DFT results

monoclinic ordered PtS0.5Se1.5 (Cm), neutral S-on-Pt antisite (next to 2 S and 4 Se), 36-atom cell
functional: PBE+D3(BJ)
N(E) within ~0.4 eV of E_F: 0.237 states/eV per atom

triclinic AlCu (P-1), Zn atom occupying an Al lattice site (next to 5 Al and 6 Cu), 1 in 15
functional: GGA-PBE
N(E) within ~0.4 eV of E_F: 0.203 states/eV per atom